First-principles data

glassy Fe-Co-B (34 at.% Co and 24 at.% B, balance Fe) was studied in DFT (r2SCAN) (remark: a learned potential made the glass), where its material density equals 7.700 g/cm^3, its mean coordination number (MCN) equals 12.2, its mean bond length equals 2.428 Å and its formation energy per atom equals -0.0127 eV/atom.
amorphous SiO2-MgO-Al2O3 (42.3 mol% MgO and 14.3 mol% Al2O3, balance SiO2) was studied in r2SCAN+rVV10 (remark: a learned potential made the glass), where its material density equals 2.788 g/cm^3, its modulus of elasticity in tension equals 99.4 GPa, its average cation coordination equals 4.39, its mean bond length equals 1.832 Å and its formation energy per atom equals -3.04 eV/atom.
Within r2SCAN+rVV10, lead bismuth tellurium oxide glass (Pb0.5Bi0.3Te0.2O1.35) (remark: a learned potential made the glass) is found to have a material density of 7.731 g/cm^3, a modulus of elasticity in tension of 29.4 GPa, an average cation coordination of 4.45, a mean bond length of 2.272 Å and a formation energy per atom of -1.22 eV/atom.
Si27.9Al12O33.1N27.1 glass was studied in DFT (r2SCAN) (remark: a learned potential made the glass), where its zero-frequency dielectric constant equals 7.21.